First-principles data

crystal, symmetry, method, bulk modulus [GPa]
CsKSn2O3, C2, MACE-MPA-0+D3(BJ) (machine-learned potential), 20
monoclinic ScSbO₄, "C2/m, monoclinic", DFT-PBEsol, 148
monoclinic GaCdCuS₃, "Cm, monoclinic", DFT (r2SCAN), 74
tetragonal ZnCd₄O₅, "I4, tetragonal", DFT-PBEsol, 142
tetragonal Mo₅FeGe₂, "P-4m2, tetragonal", DFT-PBEsol, 237
Ga2Al5Sb7, R3m, PET-OMat-S+D3(BJ) (machine-learned potential), 52
Ba2CaV2O8, R-3m, DFT-PBEsol, 84
orthorhombic AlSc₄N₅, "Immm, orthorhombic", PET-OMAD-S (machine-learned potential), 210
LiVPd2, P4/mmm, DFT-PBEsol, 97
orthorhombic PtRhRuMo, "Pmmm, orthorhombic", DFT-PBEsol, 314
hexagonal Ga₂Rh₃Ba, "P6/mmm, hexagonal", DFT-PBEsol, 130
rhombohedral SnAg₂Sb, "R3m, rhombohedral", DFT-PBEsol, 71
trigonal Al₄Cu₂RuIr, "P3m1, trigonal", PET-OMat-S (machine-learned potential), 143
cubic AlCuIrMg, "F-43m, cubic", hybrid DFT (HSE06), 145
orthorhombic AuPdZr₄, "Cmmm, orthorhombic", EAM (force field), 124
orthorhombic Zr₃Y, "Pmm2, orthorhombic", MACE-MPA-0 (machine-learned potential), 79
half-Heusler TiIrAs, F-43m, DFT-PBEsol, 187
cubic LiCsSO₄, "F-43m, cubic", AM05, 37
tetragonal Pt₂RuV, "P4/mmm, tetragonal", DFT-PBEsol, 297
triclinic GaAlZn₂Ag₂Te₆, "P1, triclinic", PET-OMAD-S+D3(BJ) (machine-learned potential), 53
Nb2Mo4IrPt, Pm, PET-OMAD-S (machine-learned potential), 249
monoclinic BiAl₂SbTe₄, "P2/m, monoclinic", DFT-PBEsol, 56
CaCuGaAl2, I4mm, DFT-PBEsol, 76
tetragonal SnAl₄SiTe₂, "I-4, tetragonal", PET-OMat-S (machine-learned potential), 46